Computed values

Task: estimate the HISS result for N on Si's site with added H near the interface of Si3N4 on Si(001) (9.0 Å into the Si from interface 2) (remark: one site in one model; the passivant doesn't stay bonded at the defect; not checked against measurements).
Answer: passivation reaction energy (negative if exothermic) exchanging atoms with H2 molecules (Fermi level at mid-gap of Si) -0.81 eV

Q: What does r2SCAN meta-GGA give for N on Si's site with added H near the interface of nitrided SiO2 on Si(001) (4.2 Å into the Si from interface 1) (remark: one site in one model; not checked against measurements)?
A: The passivation reaction energy (negative if exothermic) exchanging atoms with H2 molecules (Fermi level at mid-gap of Si) is -0.85 eV.

Task: estimate the HSE06 hybrid DFT result for the V_GaH_3 complex near the Al2O3/GaN(0001) interface (Al2O3/GaN interface 1, gallium-polar (0001) orientation of the GaN, 3.4 Å into the GaN) (remark: one site in one model; the defect moves or rebonds away from this site; includes a wider rearrangement of the stack; not checked against measurements).
Answer: passivation reaction energy (negative if exothermic) exchanging atoms with H2 molecules (Fermi level at mid-gap of GaN) -6.42 eV

Q: What does r²SCAN+rVV10 give for an O vacancy with added 2 H near the interface of amorphous Al2O3 on SnO(001) (located in SnO, interface 1 at a distance of 2.7 Å) (remark: one site in one model; includes a wider rearrangement of the stack; a lower state of another sort isn't counted; the passivant doesn't stay bonded at the defect; not checked against measurements)?
A: The passivation reaction energy (negative if exothermic) exchanging atoms with H2 molecules (Fermi level at mid-gap of SnO) is 0.10 eV.

Q: What does HSE06 hybrid DFT give for O on N's site with added H near the interface of pseudomorphic Al0.25Ga0.75N on GaN(0001) (Al0.25Ga0.75N/GaN interface 1, gallium-polar (0001) orientation of the GaN, 4.2 Å into the GaN) (remark: one site in one model; the passivant doesn't stay bonded at the defect; not checked against measurements)?
A: The passivation reaction energy (negative if exothermic) exchanging atoms with H2 molecules (Fermi level at mid-gap of GaN) is 1.26 eV.

Q: What does HISS give for a V_As–2H complex near the Al2O3/cation-terminated In0.5Ga0.5As(001) interface (2.0 Å deep in In0.5Ga0.5As, from interface 1 at its cation-terminated top (001) face bordering Al2O3) (remark: one site in one model; includes a wider rearrangement of the stack; not checked against measurements)?
A: The passivation reaction energy (negative if exothermic) exchanging atoms with H2 molecules (Fermi level at mid-gap of In0.5Ga0.5As) is 0.09 eV.

Task: estimate the HISS result for N on O's site with added H near the interface of amorphous SiO2 on β-Ga2O3(-201) (at a depth of 3.1 Å inside the β-Ga2O3, measured from interface 1) (remark: one site in one model; not checked against measurements).
Answer: passivation reaction energy (negative if exothermic) exchanging atoms with H2 molecules (Fermi level at mid-gap of β-Ga2O3) -1.81 eV

Q: What does HISS give for W on Zn's site with added H near the interface of amorphous HfO2 on amorphous InGaZn4O7 (2.7 Å into the amorphous InGaZn4O7 from interface 1) (remark: one site in one model; includes a wider rearrangement of the stack; an unsure charge correction; its depth differs with its charge; not checked against measurements)?
A: The passivation reaction energy (negative if exothermic) exchanging atoms with H2 molecules (Fermi level at mid-gap of amorphous InGaZn4O7) is -1.36 eV.

Q: What does HISS give for N_O + H near the interface of amorphous Al2O3 on amorphous InGaZnO4 (6.6 Å deep in a-InGaZnO4, measured from interface 2) (remark: one site in one model; includes a wider rearrangement of the stack; an unsure charge correction; the passivant doesn't stay bonded at the defect; its depth differs with its charge; not checked against measurements)?
A: The passivation reaction energy (negative if exothermic) exchanging atoms with H2 molecules (Fermi level at mid-gap of amorphous InGaZnO4) is -1.76 eV.

Q: What does HSE06 hybrid DFT give for an O vacancy with added 2 H near the interface of SiO2 on Si0.75Ge0.25(001) strained to Si (located in Si0.75Ge0.25, interface 1 at a distance of 0.3 Å) (remark: one site in one model; not checked against measurements)?
A: The passivation reaction energy (negative if exothermic) exchanging atoms with H2 molecules (Fermi level at mid-gap of Si0.75Ge0.25) is -0.42 eV.

Task: estimate the r2SCAN meta-GGA result for an O vacancy with added 2 H near the interface of Hf0.5Zr0.5O2/SiO2 on Si(001) (interface 2, first SiO2/Hf0.5Zr0.5O2 contact, 0.1 Å inside a-Hf0.5Zr0.5O2) (remark: one site in one model; the defect moves or rebonds away from this site; includes a wider rearrangement of the stack; a lower state of another sort isn't counted; a lower structure may be missing; not checked against measurements).
Answer: passivation reaction energy (negative if exothermic) exchanging atoms with H2 molecules (Fermi level at mid-gap of Si) -0.86 eV

Q: What does HISS give for a C vacancy with added H near the interface of nitrided SiO2 on the polar faces of 4H-SiC (3.8 Å inside 4H-SiC at interface 1 with nitrided SiO2 (Si face, (0001))) (remark: one site in one model; not checked against measurements)?
A: The passivation reaction energy (negative if exothermic) exchanging atoms with H2 molecules (Fermi level at mid-gap of 4H-SiC) is -0.34 eV.

Task: estimate the r2SCAN meta-GGA result for V_O–2H complex near the interface of a-HfO2 on a-SiO2 (1.5 Å deep in a-SiO2, measured from interface 1) (remark: one site in one model; not checked against measurements).
Answer: passivation reaction energy (negative if exothermic) exchanging atoms with H2 molecules (Fermi level at mid-gap of amorphous HfO2) -0.59 eV

Q: What does r2SCAN meta-GGA give for the H-decorated •Ge≡Ge_3 center in the near-interface region of a GeO2/Ge(001) stack (located in Ge, interface 2 at a distance of 1.5 Å) (remark: one site in one model; a lower structure may be missing; not checked against measurements)?
A: The passivation reaction energy (negative if exothermic) exchanging atoms with H2 molecules (Fermi level at mid-gap of Ge) is -0.47 eV.

Q: What does HSE06 hybrid DFT give for N_O + H near the interface of amorphous Al2O3 on amorphous InGaZn4O7 (0.3 Å deep in a-Al2O3, measured from interface 1) (remark: one site in one model; includes a wider rearrangement of the stack; not checked against measurements)?
A: The passivation reaction energy (negative if exothermic) exchanging atoms with H2 molecules (Fermi level at mid-gap of amorphous InGaZn4O7) is -2.21 eV.

Task: estimate the r2SCAN meta-GGA result for V_O–2H complex near the interface of a-La2O3 on a-HfO2 (0.5 Å deep in a-HfO2, measured from interface 1) (remark: one site in one model; a lower structure may be missing; includes a wider rearrangement of the stack; not checked against measurements).
Answer: passivation reaction energy (negative if exothermic) exchanging atoms with H2 molecules (Fermi level at mid-gap of amorphous La2O3) -0.95 eV